First-principles data

Compound & Case & Functional & Remark & Result \\
\hline
Si(110), with one H on each top Si atom & etch step (*Si)(*SiH)2SiH + HBr(g) → (*SiH)2SiHBr + *SiH (HBr breaking the Si-Si back bond), 1.25 nm² cell & transition-state theory on rev-vdW-DF2//r2SCAN+rVV10 & r2SCAN+rVV10 missed its lab check on barriers & log₁₀ of the barrier-crossing rate (s⁻¹ per free site) from the gas phase at 25 °C and 1 Torr -27.0; log₁₀ of the barrier-crossing rate (s⁻¹ per free site) from the gas phase at 250 °C and 1 Torr -14.1; log₁₀ of the barrier-crossing rate (s⁻¹ per free site) from the gas phase at 600 °C and 1 Torr -7.1; log₁₀ of the surface reaction rate constant k (s⁻¹) from the adsorbed state at 25 °C -20.2; log₁₀ of the surface reaction rate constant k (s⁻¹) from the adsorbed state at 250 °C -6.4 \\
low-cristobalite SiO$_2$(101) with 4.9 single silanol groups per square nanometre & reaction O-HfBr3* + NH3 → O-HfBr2(NH2)* + HBr (co-reactant's ligand exchange; following O-H* + HfBr4 → O-HfBr3* + HBr; the grafted Hf is bonded to one O and one OH of the surface), in-plane supercell area 1.63 nm² & transition-state theory on HSE06-D3(BJ)//r2SCAN+rVV10 & r2SCAN+rVV10 missed its lab check on barriers; the products lie above the transition state & log10 r (r in s⁻¹ per free site), from the gas phase at 1 Torr and 300 °C -3.3; log10 r (r in s⁻¹ per free site), from the gas phase at 1 Torr and 400 °C -2.6; log10 k (s⁻¹) for barrier crossing from the adsorbed state, 100 °C -9.7; log10 k (s⁻¹) for barrier crossing from the adsorbed state, 200 °C -5.0; log10 k (s⁻¹) for barrier crossing from the adsorbed state, 300 °C -2.0; log10 k (s⁻¹) for barrier crossing from the adsorbed state, 400 °C 0.1 \\